Computed values

Ni2Ag3 (C2/m), (100) surface, 3.8 Å film
functional: PBEsol
mean distance to the nearest neighbour: 2.562 Å
distance between the film's outermost nuclei: 3.224 Å
shortest distance between two atoms: 2.475 Å

rhombohedral ZnSiCS (R3m), (11-20) facet, 9.9 Å thin film
functional: PBEsol
mean distance to the nearest neighbour: 1.976 Å
distance between the film's outermost nuclei: 9.438 Å
shortest distance between two atoms: 1.764 Å